Computed values

Ni₉Al₂Te (P4/mmm, no. 123) / DFT (r2SCAN) / calculated band gap with spin-orbit coupling: 0.00 eV
SrAgAu (Pnma, no. 62) / DFT (r2SCAN) / permittivity at 633 nm (ε1): -3.3 / permittivity at 633 nm (ε2): 19
Sr₂Pd₃Ga₄Ge (P4̄m2, no. 115) / DFT (r2SCAN) / states at the Fermi level per eV per atom of its element (Sr 4d): 0.49 / states at the Fermi level per eV per atom of its element (Pd 4d): 0.24 / states at the Fermi level per eV per atom of its element (Ga 4s): 0.065 / states at the Fermi level per eV per atom of its element (Ga 4p): 0.55 / states at the Fermi level per eV per atom of its element (Ge 4s): 0.073 / states at the Fermi level per eV per atom of its element (Ge 4p): 0.25
Rb₃YU₂Se₆ (C2/m, no. 12) / r2SCAN+rVV10 / nearest neighbours (Y–Se): 2.90 Å / nearest neighbours (U–Se): 2.97 Å / nearest neighbours (Rb–Se): 3.41 Å